| Formula | Symmetry | Theory | Hill shear modulus [GPa] | Isotropic Young's modulus in the Voigt–Reuss–Hill (VRH) scheme [GPa] | Poisson's ratio (Voigt–Reuss–Hill average) | Polycrystalline longitudinal sound velocity [km s⁻¹] | Polycrystalline shear wave velocity [km s⁻¹] | Debye temperature derived from elastic moduli [K] |
|---|---|---|---|---|---|---|---|---|
| CaMgV2O7 | C2 | PET-OMAD-S (machine-learned potential) | 29.92 | 80.10 | 0.339 | 6.198 | 3.062 | 433.4 |
| Nb2Mn3Al | Cmmm | PET-OMat-S (machine-learned potential) | 80.17 | 206.3 | 0.287 | 5.984 | 3.273 | 451.2 |